Computed values

Calculations on an O atom (bonded to 4 In; to 3 In and 1 Ga without the defect; 2.64 Å from the defect) at an O vacancy (charge +2; the missing O was bonded to 4 In; nearest metals In at 2.2 Å, In at 2.3 Å, In at 2.3 Å, In at 2.5 Å and In at 3.6 Å) in amorphous In-Ga-O with In:Ga = 2:1 with HSE06 on r²SCAN geometries (remark: such values missed their lab check; a learned potential made the glass) yield a C_Q (e²qQ/h) of ¹⁷O of 1.73 MHz.
With LAK on r²SCAN geometries, we obtain for an O atom (bonded to 2 In and 1 Ga; 3.84 Å from the defect) at an O vacancy with one H 3.1 Å away (charge -1; as H on metal; the missing O was bonded to 3 Ga; the metals nearest to the vacant site are Ga at 1.6 Å, Ga at 2.3 Å, Ga at 2.6 Å, Ga at 3.0 Å and Zn at 3.2 Å) in amorphous indium gallium zinc oxide with an atomic ratio of In:Ga:Zn = 1:4:1 (remark: such values missed their lab check; a learned potential made the glass; it may ionize in a larger cell; metals trap two of the electrons, and in HSE06 such forms are almost never as stable as charge +1; includes a lasting rearrangement of the glass) a C_Q (e²qQ/h) of ¹⁷O of 5.15 MHz.
With r²SCAN with semicore states, we obtain for an O atom (bonded to 1 In and 2 Ga at 1.90 to 2.08 Å) in amorphous In-Ga-O with In:Ga = 3:1 (melt-quench model no. 7, without defects) (remark: such values missed their lab check; a learned potential made the glass) a C_Q (e²qQ/h) of ¹⁷O of 5.05 MHz.
Calculations on an O atom (bonded to 1 Ga and 2 Zn; 2.79 Å from the defect) at an O vacancy (charge 0; the missing O was bonded to 2 Ga and 1 Zn; nearest metals Ga at 1.3 Å, Ga at 1.5 Å, Zn at 3.1 Å, Ga at 3.9 Å and In at 3.9 Å) in underdense amorphous InGaZnO4 of density 5.24 g/cm³ with r²SCAN (remark: such values missed their lab check; a learned potential made the glass; the sign means little, as η is near 1) yield a C_Q (e²qQ/h) of ¹⁷O of -4.60 MHz and an electric field gradient asymmetry parameter of 0.94.
With r²SCAN, we obtain for an O atom (bonded to 1 In, 1 Ga and 2 Zn; 2.56 Å from the defect) at an O vacancy holding two H (charge 0; as two H on metals; the missing O was bonded to 3 In and 1 Zn; nearest metals In at 2.2 Å, Zn at 2.2 Å, In at 2.3 Å, In at 2.5 Å and Ga at 3.2 Å) in amorphous In-Ga-Zn oxide (In:Ga:Zn = 4:1:1) (remark: such values missed their lab check; a learned potential made the glass; the sign means little, as η is near 1) a C_Q (e²qQ/h) of ¹⁷O of 2.48 MHz and an electric field gradient asymmetry parameter of 0.92.
Calculations on an O atom (bonded to 1 In and 3 Zn; 3.49 Å from the defect) at interstitial H (charge -1; as H on metal; nearest metals Zn at 1.7 Å, Zn at 1.7 Å, Zn at 2.9 Å, Zn at 3.1 Å and Zn at 3.2 Å) in amorphous In-Zn oxide (In:Zn = 1:5) with r²SCAN (remark: such values missed their lab check; a learned potential made the glass; usually not the lowest form at this charge) yield a C_Q (e²qQ/h) of ¹⁷O of -2.42 MHz and an electric field gradient asymmetry parameter of 0.34.
Calculations on an O atom (bonded to 1 Ga and 2 Zn; 3.34 Å from the defect) at interstitial H (charge -1; as H on metal; nearest metals Ga at 1.5 Å, Zn at 2.8 Å, Zn at 2.9 Å, Ga at 3.1 Å and Ga at 3.2 Å) in amorphous Ga-Zn oxide (Ga:Zn = 1:1) with r²SCAN (remark: such values missed their lab check; a learned potential made the glass; usually not the lowest form at this charge; the sign means little, as η is near 1) yield a C_Q (e²qQ/h) of ¹⁷O of -3.95 MHz and an electric field gradient asymmetry parameter of 1.
Calculations on an O atom (bonded to 2 In and 2 Ga; to 2 In and 1 Ga without the defect; 2.42 Å from the defect) at an O vacancy with one H 2.0 Å away (charge -1; as H on metal; the missing O was bonded to 3 In; the metals nearest to the vacant site are In at 1.7 Å, In at 1.7 Å, In at 2.2 Å, Ga at 3.6 Å and Ga at 3.6 Å) in amorphous In-Ga-Zn oxide (In:Ga:Zn = 3:1:2) with r²SCAN (remark: such values missed their lab check; a learned potential made the glass; metals trap two of the electrons, and in HSE06 such forms are almost never as stable as charge +1; the sign means little, as η is near 1) yield a C_Q (e²qQ/h) of ¹⁷O of -2.15 MHz and an electric field gradient asymmetry parameter of 0.95.